K2NiF4-type Sr2HfO4 by r²SCAN+rVV10 -> formation energy from the elements -3.5 eV per atom
Y2FeBr2 [P-3m1, no. 164], no spin by r²SCAN+rVV10 -> formation energy from the elements -0.8 eV per atom
PtAu [R3m, no. 160] by r²SCAN -> maximum local magnetic moment 0.15 μ_B, spontaneous magnetization 0.04 T, absolute spin polarisation at the Fermi level 3 %, energy of the lowest non-ferromagnetic order relative to the ferromagnetic state 0.0 meV per magnetic atom
Ti2ReRu3Ge2 [Pn-3m, no. 224] by r²SCAN -> cell volume per atom 14 Å3/atom
TaIrSb [F-43m, no. 216] by GGA-PBE -> density 13.43 g/cc, cohesive energy of the solid 6.24 eV per atom, N(EF) 1.69 per eV per atom
TlBiO2 [P21/m] by r²SCAN -> ε_elec from r2SCAN 6.13
Y2In3N5 [Cmcm, no. 63] by r²SCAN -> cell volume per atom 16 Å3/atom
silicon sesquitelluride [P-31m, no. 162] by HSE -> theoretical Eg (direct) 2.19 eV [observed: Si2Te3 (P-31c): band gap 2.2 eV]
ErCl3 [Cmcm] by r²SCAN -> cell volume per atom 24 Å3/atom
NaCu2Mo2Cl9 [P-6, no. 174] by r²SCAN -> maximum local magnetic moment 1.35 μ_B, spontaneous magnetization 0.14 T
AgHg4O4F [C2/c, no. 15] by r²SCAN -> formation energy from the elements -0.5 eV per atom
Na3MnSnP3 [P-4m2, no. 115] by r²SCAN -> maximum local magnetic moment 3.72 μ_B, spontaneous magnetization 0.00 T, energy of the lowest non-ferromagnetic order relative to the ferromagnetic state -552 meV per magnetic atom
zirconium disulphide [P-3m1, no. 164] by DD-r²SCANH with spin-orbit coupling -> bandgap difference (lowest direct − fundamental, DD-r2SCANH) 0.75 eV
PbPt2O6 [Pmn21, no. 31], no spin by r²SCAN -> density 9.87 g/cc, cohesive energy of the solid 4.16 eV per atom
manganous bromide [P-1, no. 2], transition: Curie by r²SCAN+U+rVV10 fit to orders -> Weiss constant from a fit to ordered spin states -55 K, magnon bandwidth from energy mapping 18 meV, spin-wave stiffness D from energy mapping 18 meV Å² [observed: MnBr2 (P-3m1): Curie-Weiss temperature -2 K]
Fe(HF2)F2 [Cc, no. 9] by r²SCAN+U -> cell volume per atom 11 Å3/atom